Simulation summary

| Compound | System | Theory | Remark | Result |
|---|---|---|---|---|
| aqueous cleavage of the Si-H bond of Si(SiH3)3-H (a cluster model of silicon) by acid hydrolysis with H3O⁺ | direct reaction in 1 M etchant without forming an adduct, 3 extra explicit solvent waters | ωB97M-V/SMD//B3LYP-D4 | this method missed its lab check; probably too high, as the hydronium must stay beside the bond | reactant-complex free energy at 25 °C, referenced to the free reactants 35.7 kJ mol⁻¹; ΔG_TS relative to the free reactants at 25 °C (Si–O formed, Si–H broken, 3 H transferred) 137.2 kJ mol⁻¹; ΔG(separated reactants → product complex) at 25 °C 7.9 kJ mol⁻¹ |
| the aqueous cleavage of the Ge-Ge bond of GeH3-GeH3 (a cluster model of germanium) by HF | 3 further explicit waters, etchant at 1 mol/L, direct path with no adduct | DLPNO-CCSD(T)/CBS//B3LYP-D4 plus ωB97M-V/SMD solvation | this method missed its lab check | reactant-complex free energy at 25 °C, referenced to the free reactants 29.8 kJ mol⁻¹; G(TS) − G(separated reactants) at 25 °C for forming Ge-F, breaking Ge-Ge and transferring 4 H 171.9 kJ mol⁻¹ |
| the aqueous cleavage of the Ti-N bond of Ti(OH)3-NHTi(OH)3 (a cluster model of the oxidised surface of a nitride of Ti) by acid hydrolysis with H3O⁺ | 3 further explicit waters, etchant at 1 mol/L, hydrolysis | ωB97M-V/SMD//B3LYP-D4 | this method missed its lab check; includes the metal's uptake of water; the metal may hold too few waters; forms with a further bridge, which can be much lower, were left out | reactant-complex free energy at 25 °C, referenced to the free reactants -35.8 kJ mol⁻¹; Gibbs free energy of activation for Ti–N bond cleavage at 25 °C relative to the separated reactants -11.5 kJ mol⁻¹; ΔG(separated reactants → product complex) at 25 °C -83.3 kJ mol⁻¹ |
| the aqueous cleavage of the Si-H bond of Si(GeH3)(OH)2-H (a cluster model of SiGe) by water | 3 further explicit waters, in pure water, associative path | PBE0-D3(BJ)/SMD//B3LYP-D4 | this method missed its lab check | reactant-complex free energy at 25 °C, referenced to the free reactants 3.9 kJ mol⁻¹; ΔG(separated reactants → intermediate adduct) at 25 °C 82.8 kJ mol⁻¹; G(TS2) − G(separated reactants) for the Si–H bond-breaking and H-transfer step at 25 °C 87.9 kJ mol⁻¹; ΔG(separated reactants → product complex) at 25 °C -63.4 kJ mol⁻¹ |
| the aqueous cleavage of the Ga-O bond of Ga(OH)2(H2O)-OGa(OH)2(H2O) (a cluster model of Ga2O3) by H2O2 (keeping its O-O bond) | 3 further explicit waters, etchant at 1 mol/L, a path on which the metal first binds the new group | LC-ωPBE-D3(BJ)/SMD//B3LYP-D4 | this method missed its lab check; includes the metal's uptake of water; the metal may hold too few waters; forms with a further bridge, which can be much lower, were left out | reactant-complex free energy at 25 °C, referenced to the free reactants -1.3 kJ mol⁻¹; Gibbs free energy of the first intermediate (bond intact, new non-water ligand on the metal) relative to the separated reactants at 25 °C 20.1 kJ mol⁻¹; ΔG(IM2) relative to isolated reactants (bond unbroken, new metal-bound group other than H₂O, T = 25 °C) 3.4 kJ mol⁻¹; G(TS3, Ga-O breaking) − ΣG(isolated reactants) at 25 °C 39.3 kJ mol⁻¹; ΔG(separated reactants → product complex) at 25 °C 18.8 kJ mol⁻¹ |
| aqueous cleavage of the Al-O bond of Al(OH)2(H2O)-OSi(OH)3 (a cluster model of a silicate of Al) by water (helped by NH3) | hydrolytic pathway, 1 M etchant, 3 added explicit waters | LC-ωPBE-D3(BJ)/SMD//B3LYP-D4 | this method missed its lab check; includes the metal's uptake of water; the metal may hold too few waters; forms with a further bridge, which can be much lower, were left out | reactant-complex free energy at 25 °C, referenced to the free reactants -41.8 kJ mol⁻¹; Gibbs free energy of activation for Al–O bond cleavage at 25 °C relative to the separated reactants 39.6 kJ mol⁻¹; ΔG(separated reactants → product complex) at 25 °C -27.4 kJ mol⁻¹ |
| Si-C bond breaking by aqueous F⁻ etchant on SiC or SiCO (both represented by the Si(OH)F2-CH2SiH3 cluster) | associative pathway, 3 additional explicit waters, etchant concentration 1 mol/L | LC-ωPBE-D3(BJ)/SMD//B3LYP-D4 | this method missed its lab check | reactant-complex free energy at 25 °C, referenced to the free reactants 15.5 kJ mol⁻¹; ΔG of TS1 for Si-F bond formation at 25 °C with respect to the separate reactants 30.6 kJ mol⁻¹; ΔG(separated reactants → intermediate adduct) at 25 °C 9.2 kJ mol⁻¹; Gibbs energy of the second transition state relative to the separated reactants (Si-O forms, Si-C breaks and H transfer, 25 °C) 147.1 kJ/mol; ΔG(separated reactants → product complex) at 25 °C -77.3 kJ mol⁻¹ |
| H2F3⁻-induced Si–O bond scission in Si(OSiH3)2(CH3)–OSiH3 (low-k OSG cluster model) in aqueous solution | associative pathway, 3 additional explicit waters, etchant concentration 1 mol/L | r2SCAN-D4/SMD//B3LYP-D4 | this method missed its lab check | reactant-complex free energy at 25 °C, referenced to the free reactants 31.3 kJ mol⁻¹; ΔG of TS1 for Si-F bond formation at 25 °C with respect to the separate reactants 59.1 kJ mol⁻¹; ΔG(separated reactants → intermediate adduct) at 25 °C 54.3 kJ mol⁻¹; ΔG(separated reactants → product complex) at 25 °C 23.8 kJ mol⁻¹ |
| the aqueous cleavage of the Ga-N bond of Ga(OH)2(H2O)-NH2 (a cluster model of GaN) by water | 3 further explicit waters, in pure water, hydrolysis | LC-ωPBE-D3(BJ)/SMD//B3LYP-D4 | this method missed its lab check; includes the metal's uptake of water; the metal may hold too few waters | reactant-complex free energy at 25 °C, referenced to the free reactants 12.1 kJ mol⁻¹; Gibbs free energy of activation for Ga–N bond cleavage at 25 °C relative to the separated reactants 54.0 kJ mol⁻¹; ΔG(separated reactants → product complex) at 25 °C 13.3 kJ mol⁻¹ |
| the aqueous cleavage of the Si-Cl bond of SiH(SiH3)2-Cl (a cluster model of silicon after a halogen's etch) by HF | 3 further explicit waters, etchant at 1 mol/L, associative path | ωB97M-V/C-PCM//B3LYP-D4 | this method missed its lab check | reactant-complex free energy at 25 °C, referenced to the free reactants 28.3 kJ mol⁻¹; Gibbs energy change at 25 °C on going from the separated reactants to transition state 1 (Si-F formation accompanied by 2 H transfers) 36.8 kJ mol⁻¹; ΔG(separated reactants → intermediate adduct) at 25 °C 12.4 kJ mol⁻¹; ΔG(separated reactants → product complex) at 25 °C 2.6 kJ mol⁻¹ |
| reaction in which HF cleaves the Nb–N bond of NbO(OH)2-NHNbO(OH)2, a model fragment of an oxidised niobium nitride surface, in an aqueous medium | explicit solvation by 3 further H2O, 1 mol dm⁻³ etchant, mechanism in which the metal first coordinates the new ligand | r2SCAN-D4/SMD//B3LYP-D4 | this method missed its lab check; includes the metal's uptake of water; the metal may hold too few waters; forms with a further bridge, which can be much lower, were left out | reactant-complex free energy at 25 °C, referenced to the free reactants -47.0 kJ mol⁻¹; ΔG(separated reactants → intermediate) at 25 °C, with the bond still intact and a new ligand other than water on the metal -91.6 kJ mol⁻¹; relative Gibbs energy of TS2 (Nb-N cleavage and H transfer, 25 °C, separated reactants = 0) -56.1 kJ mol⁻¹; ΔG(separated reactants → product complex) at 25 °C -128.5 kJ mol⁻¹ |
| aqueous cleavage of the Si-Si bond of Si(AsH2)(SiH3)(OH)-SiH3 (a cluster model of silicon with arsenic) by F⁻ | associative pathway, 3 additional explicit waters, etchant concentration 1 mol/L | r2SCAN-D4/SMD//B3LYP-D4 | this method missed its lab check | reactant-complex free energy at 25 °C, referenced to the free reactants 16.7 kJ mol⁻¹; ΔG of TS1 for Si-F bond formation at 25 °C with respect to the separate reactants 39.1 kJ mol⁻¹; ΔG(separated reactants → intermediate adduct) at 25 °C 27.3 kJ mol⁻¹; G_TS2 − ΣG(isolated reactants) at 25 °C (cleavage of the Si–Si bond and transfer of H) 71.9 kJ mol⁻¹; ΔG(separated reactants → product complex) at 25 °C -58.3 kJ mol⁻¹ |
| neutral aqueous hydrolysis of Ga(OH)2(H2O)–PH2 (a cluster mimicking GaP) at the Ga–P bond | 1 further explicit water, in pure water, hydrolysis | ωB97M-V/C-PCM//B3LYP-D4 | this method missed its lab check; includes the metal's uptake of water; the metal may hold too few waters | reactant-complex free energy at 25 °C, referenced to the free reactants -7.1 kJ mol⁻¹; Gibbs energy of the first transition state relative to the separated reactants (3 H transfers, 25 °C) 70.3 kJ/mol; ΔG(separated reactants → intermediate) at 25 °C (bond intact, no new groups on the metal other than aqua ligands) 17.8 kJ mol⁻¹; Gibbs energy of the second transition state relative to the separated reactants (Ga-O forms and Ga-P breaks, 25 °C) 49.5 kJ/mol; ΔG(separated reactants → product complex) at 25 °C -3.5 kJ mol⁻¹ |
| Ti–N bond scission in Ti(OH)3-NH2 (oxidized Ti nitride surface cluster) by aqueous H2O2 with retention of the O–O bond | explicit solvation by 3 further H2O, 1 mol dm⁻³ etchant, mechanism in which the metal first coordinates the new ligand | PBE0-D3(BJ)/SMD//B3LYP-D4 | this method missed its lab check; includes the metal's uptake of water; the metal may hold too few waters | reactant-complex free energy at 25 °C, referenced to the free reactants -9.9 kJ mol⁻¹; ΔG of TS1 for Ti-O bond formation at 25 °C with respect to the separate reactants 1.9 kJ mol⁻¹; Gibbs free energy of the first intermediate (bond intact, new non-water ligand on the metal) relative to the separated reactants at 25 °C -3.5 kJ mol⁻¹; free energy of the hydrogen-transfer transition state TS2 with respect to the isolated reactants at 25 °C 30.7 kJ mol⁻¹; ΔG(IM2) relative to isolated reactants (bond unbroken, new metal-bound group other than H₂O, T = 25 °C) -12.1 kJ mol⁻¹; relative Gibbs energy of TS3 at 25 °C (Ti-O bond formation and H transfer, separated reactants = 0) -19.6 kJ mol⁻¹ |
| Ga-As hydrolysis step in acidic wet etching of GaAs (modeled by the Ga(OH)2(H2O)-AsH2 cluster) with aqueous H3O⁺ | hydrolytic pathway, 1 M etchant, 2 added explicit waters | r2SCAN-D4/SMD//B3LYP-D4 | this method missed its lab check; includes the metal's uptake of water; the metal may hold too few waters | reactant-complex free energy at 25 °C, referenced to the free reactants -26.4 kJ mol⁻¹; Gibbs energy of the first transition state relative to the separated reactants (3 H transfers, 25 °C) 33.4 kJ/mol; ΔG(separated reactants → intermediate) at 25 °C (bond intact, no new groups on the metal other than aqua ligands) 1.3 kJ mol⁻¹; ΔG(separated reactants → product complex) at 25 °C -0.5 kJ mol⁻¹ |
| Ge–Ge scission by F⁻ in aqueous media (germanium modeled as the GeH(GeH3)(OH)–GeH3 cluster) | direct reaction in 1 M etchant without forming an adduct, 3 extra explicit solvent waters | ωB97M-V/SMD//B3LYP-D4 | this method missed its lab check | reactant-complex free energy at 25 °C, referenced to the free reactants 28.9 kJ mol⁻¹; ΔG(TS1) vs. separated reactants (Ge-F forms, Ge-Ge breaks, 25 °C) 115.5 kJ mol⁻¹; relative Gibbs energy ΔG of the intermediate (bond cleaved, incoming group bound to the central atom, 25 °C, separated reactants as zero) 105.2 kJ mol⁻¹; free energy of the hydrogen-transfer transition state TS2 with respect to the isolated reactants at 25 °C 126.4 kJ mol⁻¹; ΔG(separated reactants → product complex) at 25 °C 44.3 kJ mol⁻¹ |
| the aqueous cleavage of the Si-O bond of SiF2-O in the ring SiF2O(SiH2O)3 (a cluster model of SiO2) by HF | 3 further explicit waters, etchant at 1 mol/L, associative path | ωB97M-V/SMD//B3LYP-D4 | this method missed its lab check | reactant-complex free energy at 25 °C, referenced to the free reactants 20.0 kJ mol⁻¹; ΔG at 25 °C from the separated reactants to the first transition state (Si–F bond formation with hydrogen transfer) 20.9 kJ mol⁻¹; relative Gibbs energy of intermediate 1 (adduct, 25 °C, separated reactants = 0) 6.9 kJ mol⁻¹; Gibbs free energy of TS2 (Si–O bond formation) relative to the separated reactants at 25 °C 42.1 kJ mol⁻¹; free energy of intermediate 2 (an adduct) with respect to the isolated reactants at 25 °C 32.4 kJ mol⁻¹; Gibbs free energy of the third intermediate (adduct) relative to the separated reactants at 25 °C 25.2 kJ mol⁻¹ |
| cleavage of the Zn–O bond of the Zn(OH)(H2O)2–OSn(OH)3 cluster by HCl in aqueous solution (model of In, Ga, Zn or Sn oxide, e.g. IGZO or ITO) | 3 additional explicit water molecules, 1 M preassociated etchant, incoming ligand binds to the metal first | ωB97M-V/SMD//B3LYP-D4 | this method missed its lab check; includes the metal's uptake of water; the metal may hold too few waters; forms with a further bridge, which can be much lower, were left out | reactant-complex free energy at 25 °C, referenced to the free reactants -125.4 kJ mol⁻¹; ΔG of TS1 for Zn-Cl bond formation at 25 °C with respect to the separate reactants -114.3 kJ mol⁻¹; ΔG(separated reactants → intermediate) at 25 °C, with the bond still intact and a new ligand other than water on the metal -147.2 kJ mol⁻¹; ΔG_TS2 relative to the free reactants (Zn-O breaking, T = 25 °C) -126.0 kJ mol⁻¹; ΔG(separated reactants → product complex) at 25 °C -141.5 kJ mol⁻¹ |
| cleavage of the Ge-H bond in Ge(OH)3-H by aqueous F⁻ | associative pathway, 3 additional explicit waters, etchant concentration 1 mol/L | r2SCAN-D4/SMD//B3LYP-D4 | this method missed its lab check | reactant-complex free energy at 25 °C, referenced to the free reactants 9.7 kJ mol⁻¹; ΔG of TS1 for Ge-F bond formation at 25 °C with respect to the separate reactants 24.7 kJ mol⁻¹; relative Gibbs energy of intermediate 1 (adduct, 25 °C, separated reactants = 0) 20.9 kJ mol⁻¹; ΔG_TS2 relative to the free reactants (Ge-H breaking, T = 25 °C) 124.0 kJ mol⁻¹; second-intermediate free energy referenced to the free reactants (bond broken, entering group bonded to the centre, 25 °C) 113.1 kJ mol⁻¹; free energy at 25 °C of the third activated complex (2 hydrogen transfers) with the separated reactants taken as zero 121.1 kJ mol⁻¹ |
| oxidative attack of HO2⁻ on the Si–Si bond of the SiH2(OH)–SiF3 cluster model of Si in water | explicit solvation by 3 extra waters, 1 molar etchant, oxidation in more than one elementary step | r2SCAN-D4/SMD//B3LYP-D4 | this method missed its lab check | reactant-complex free energy at 25 °C, referenced to the free reactants -28.2 kJ mol⁻¹; Gibbs energy change at 25 °C on going from the separated reactants to transition state 1 (Si-O formation accompanied by 3 H transfers) -23.3 kJ mol⁻¹; Gibbs energy of the uncleaved intermediate referenced to infinitely separated reactants at 25 °C -67.4 kJ mol⁻¹; relative Gibbs energy of TS2 at 25 °C (forming Si–O, breaking Si–Si and O–O, 3 H transfers, separated reactants = 0) -70.7 kJ mol⁻¹; ΔG(separated reactants → product complex) at 25 °C -639.9 kJ mol⁻¹ |
| aqueous cleavage of the Si-O bond of SiF2-O in the ring SiF2O(SiH2O)4 (a cluster model of SiO2) by HF | associative pathway, 3 additional explicit waters, etchant concentration 1 mol/L | ωB97M-V/SMD//B3LYP-D4 | this method missed its lab check | reactant-complex free energy at 25 °C, referenced to the free reactants 23.3 kJ mol⁻¹; ΔG at 25 °C from the separated reactants to the first transition state (Si–F bond formation with hydrogen transfer) 36.0 kJ mol⁻¹; ΔG(separated reactants → intermediate adduct) at 25 °C 17.3 kJ mol⁻¹; relative Gibbs energy of TS2 (Si-O cleavage and H transfer, 25 °C, separated reactants = 0) 42.0 kJ mol⁻¹; ΔG(separated reactants → product complex) at 25 °C 28.8 kJ mol⁻¹ |
| aqueous-phase peroxyacetic acid oxidation of the Ge-H bond in a Ge(SiH3)2(OH)-H cluster representing SiGe | microsolvated by 3 additional waters, 1 mol/L etchant, concerted oxidation | ωB97M-V/C-PCM//B3LYP-D4 | this method missed its lab check | reactant-complex free energy at 25 °C, referenced to the free reactants 25.8 kJ mol⁻¹; ΔG(separated reactants → product complex) at 25 °C -364.1 kJ mol⁻¹ |
| oxidation of the Ge–H bond in the SiGe cluster model GeH(SiH3)F–H by HO2⁻ in water | explicit solvation by 3 extra waters, 1 molar etchant, oxidation in more than one elementary step | LC-ωPBE-D3(BJ)/SMD//B3LYP-D4 | this method missed its lab check | reactant-complex free energy at 25 °C, referenced to the free reactants 18.3 kJ mol⁻¹; ΔG(separated reactants → intermediate adduct) at 25 °C -15.9 kJ mol⁻¹; G(TS2) − G(separated reactants) for H–O bond making, Ge–H and O–O bond breaking and H transfer at 25 °C 130.3 kJ mol⁻¹; ΔG(separated reactants → product complex) at 25 °C -386.9 kJ mol⁻¹ |
| aqueous-phase Si–N bond cleavage by H2O, aided by ethylenediamine, in the SiN_x model cluster Si(NHSiH3)2(OH)-NHSiH3 | associative pathway, 3 additional explicit waters, etchant concentration 1 mol/L | PBE0-D3(BJ)/SMD//B3LYP-D4 | this method missed its lab check | reactant-complex free energy at 25 °C, referenced to the free reactants 5.4 kJ mol⁻¹; ΔG of TS1 for Si-O bond formation at 25 °C with respect to the separate reactants 66.5 kJ mol⁻¹; relative Gibbs energy of intermediate 1 (adduct, 25 °C, separated reactants = 0) 57.5 kJ mol⁻¹; free energy of intermediate 2 (an adduct) with respect to the isolated reactants at 25 °C 47.3 kJ mol⁻¹; free energy of the third activated complex (H transfer) relative to the sum of the individual reactant free energies at 25 °C 59.8 kJ mol⁻¹; Gibbs free energy of the third intermediate (adduct) relative to the separated reactants at 25 °C 35.2 kJ mol⁻¹ |
| aqueous cleavage of the Si-C bond of Si(OH)3-CH2NH2 (a cluster model of a low-k film, as made or after a plasma) by HF | associative pathway, 3 additional explicit waters, etchant concentration 1 mol/L | DLPNO-CCSD(T)/CBS//B3LYP-D4 plus ωB97M-V/SMD solvation | this method missed its lab check | reactant-complex free energy at 25 °C, referenced to the free reactants -29.7 kJ mol⁻¹; ΔG of TS1 for Si-F bond formation at 25 °C with respect to the separate reactants -4.5 kJ mol⁻¹; ΔG(separated reactants → intermediate adduct) at 25 °C -25.8 kJ mol⁻¹; G(TS2) − ΣG(isolated reactants) for Si–C bond breaking with H transfer at 25 °C 78.2 kJ mol⁻¹; ΔG(separated reactants → product complex) at 25 °C -130.9 kJ mol⁻¹ |
| H3O⁺-assisted hydrolytic cleavage of the Si–O linkage of SiF3-OGe(OH)3 (a molecular model of SiGe oxide) in water | associative pathway, 3 additional explicit waters, etchant concentration 1 mol/L | ωB97M-V/C-PCM//B3LYP-D4 | this method missed its lab check; probably too high, as the hydronium must stay beside the bond | reactant-complex free energy at 25 °C, referenced to the free reactants 39.6 kJ mol⁻¹; ΔG of TS1 for Si-O bond formation at 25 °C with respect to the separate reactants 63.9 kJ mol⁻¹; relative Gibbs energy of intermediate 1 (adduct, 25 °C, separated reactants = 0) 54.4 kJ mol⁻¹; free energy of the hydrogen-transfer transition state TS2 with respect to the isolated reactants at 25 °C 72.8 kJ mol⁻¹; free energy of intermediate 2 (an adduct) with respect to the isolated reactants at 25 °C 77.9 kJ mol⁻¹; Gibbs free energy of the third intermediate (adduct) relative to the separated reactants at 25 °C 62.1 kJ mol⁻¹ |
| HF-induced splitting of Si(NH2)3-NHBH2 (SiBN model cluster) at its Si–N bond under aqueous conditions | associative pathway, 3 additional explicit waters, etchant concentration 1 mol/L | ωB97M-V/C-PCM//B3LYP-D4 | this method missed its lab check | reactant-complex free energy at 25 °C, referenced to the free reactants 14.5 kJ mol⁻¹; ΔG of TS1 for Si-F bond formation at 25 °C with respect to the separate reactants 17.1 kJ mol⁻¹; relative Gibbs energy of intermediate 1 (adduct, 25 °C, separated reactants = 0) -35.2 kJ mol⁻¹; Gibbs free energy change from the free reactants to the second transition state (formation of the Si–O bond and 2 hydrogen transfers) at 25 °C 38.0 kJ mol⁻¹; free energy of intermediate 2 (an adduct) with respect to the isolated reactants at 25 °C -48.1 kJ mol⁻¹; ΔG of TS3 vs. separated reactants (Si-N bond breaking, 2 H transfers, 25 °C) 44.4 kJ mol⁻¹ |
| Si–O scission (cluster: Si(CH3)(OH)2-OSi(OH)3, model for: low-k SiCOH, etchant: aq. F⁻) | associative pathway, 3 additional explicit waters, etchant concentration 1 mol/L | ωB97M-V/SMD//B3LYP-D4 | this method missed its lab check | reactant-complex free energy at 25 °C, referenced to the free reactants 3.0 kJ mol⁻¹; ΔG of TS1 for Si-F bond formation at 25 °C with respect to the separate reactants 45.9 kJ mol⁻¹; ΔG(separated reactants → intermediate adduct) at 25 °C 33.6 kJ mol⁻¹; ΔG_TS2 relative to the free reactants (Si-O breaking, T = 25 °C) 59.8 kJ mol⁻¹; ΔG(separated reactants → product complex) at 25 °C 36.9 kJ mol⁻¹ |
| aqueous cleavage of the Si-N bond of Si(NH2)3-NH2 (a cluster model of silicon nitride) by NH2OH (by its O) | associative pathway, 3 additional explicit waters, etchant concentration 1 mol/L | ωB97M-V/C-PCM//B3LYP-D4 | this method missed its lab check | reactant-complex free energy at 25 °C, referenced to the free reactants 28.0 kJ mol⁻¹; ΔG of TS1 for Si-O bond formation at 25 °C with respect to the separate reactants 76.5 kJ mol⁻¹; ΔG(separated reactants → intermediate adduct) at 25 °C 17.4 kJ mol⁻¹; ΔG_TS2 relative to the free reactants (Si-N breaking, T = 25 °C) 12.7 kJ mol⁻¹; ΔG(separated reactants → product complex) at 25 °C -32.7 kJ mol⁻¹ |
| breaking of the Si–O linkage by HF in water for phosphosilicate glass modeled as the SiF3-OPO(OH)2 cluster | associative pathway, 3 additional explicit waters, etchant concentration 1 mol/L | ωB97M-V/SMD//B3LYP-D4 | this method missed its lab check | reactant-complex free energy at 25 °C, referenced to the free reactants -1.4 kJ mol⁻¹; ΔG at 25 °C from the separated reactants to the first transition state (Si–F bond formation with hydrogen transfer) 1.6 kJ mol⁻¹; relative Gibbs energy of intermediate 1 (adduct, 25 °C, separated reactants = 0) -44.2 kJ mol⁻¹; Gibbs free energy of TS2 (Si–O bond formation) relative to the separated reactants at 25 °C -32.4 kJ mol⁻¹; free energy of intermediate 2 (an adduct) with respect to the isolated reactants at 25 °C -57.6 kJ mol⁻¹; free energy of the third activated complex (H transfer) relative to the sum of the individual reactant free energies at 25 °C -18.0 kJ mol⁻¹ |
| B–O bond cleavage in B(OH)2-OB(OH)2 (a cluster model of B2O3) by OH⁻ in aqueous solution | associative pathway, 3 additional explicit waters, etchant concentration 1 mol/L | ωB97M-V/SMD//B3LYP-D4 | this method missed its lab check | reactant-complex free energy at 25 °C, referenced to the free reactants -13.4 kJ mol⁻¹; ΔG at 25 °C from the separated reactants to the first transition state (B–O bond formation with hydrogen transfer) 24.2 kJ mol⁻¹; ΔG(separated reactants → intermediate adduct) at 25 °C -25.8 kJ mol⁻¹; ΔG_TS2 relative to the free reactants (B-O breaking, T = 25 °C) 17.7 kJ mol⁻¹; ΔG(separated reactants → product complex) at 25 °C -22.5 kJ mol⁻¹ |
| H2SO4-mediated Si–O bond hydrolysis in Si(OH)3–OSiH3 (SiO2 cluster model) in water | 3 extra explicit H2O, [preassociated etchant] = 1 M, associative mechanism | LC-ωPBE-D3(BJ)/SMD//B3LYP-D4 | this method missed its lab check | reactant-complex free energy at 25 °C, referenced to the free reactants 18.7 kJ mol⁻¹; ΔG at 25 °C from the separated reactants to the first transition state (Si–O bond formation with hydrogen transfer) 66.6 kJ mol⁻¹; relative Gibbs energy of intermediate 1 (adduct, 25 °C, separated reactants = 0) 60.4 kJ mol⁻¹; free energy of intermediate 2 (an adduct) with respect to the isolated reactants at 25 °C 73.1 kJ mol⁻¹; ΔG(separated reactants → product complex) at 25 °C 36.4 kJ mol⁻¹ |